Simulation summary

otherwise H-passivated Si(001)-(2×1) surface, band of the umbrella of SiH3 bonded to Si (one mode per cell) at the reacting site after the step SiH3CH3(g) → SiH3* + CH3* (at the two atoms of one dimer (bare Si and bare Si)), 2.4 nm² cell / r2SCAN+rVV10 (remark: the product may have lower forms) / harmonic wavenumber 859 1/cm / harmonic frequency with H replaced by D 641 1/cm